* Zr3Ti3NiAs2 (space group P-62m): r2SCAN meta-GGA nearest neighbours (Ti–Ni) 2.47 Å, nearest neighbours (Ti–As) 2.77 Å, nearest neighbours (Zr–As) 2.80 Å
* NiGeS (space group Pca2_1): r²SCAN shifted to the HSE06 gap refractive index at long wavelengths 4.79, electronic permittivity 22.9, refractive index at 589 nm 5.63, birefringence at long wavelengths 0.030, birefringence at 589 nm 0.777, onset of direct absorption at 1 per μm 0.88 eV
* Al4ZnPt3Sr2 (space group P-4m2): r2SCAN meta-GGA unscreened plasma energy of free electrons 4.68 eV, least unscreened plasma energy over polarisations 3.24 eV, lowest plasmon 13.48 eV, plasmonic quality −ε1/ε2 at 633 nm 0.78, sunlight absorbed by an opaque piece 30 %, daylight through a 10 nm film 31 %
* Sc5Te6 (space group C2/m): r²SCAN+rVV10 absorption of a small sphere in water (400 to 700 nm) 11 μm²/μm³, absorption of a small sphere in water (700 to 1350 nm) 16 μm²/μm³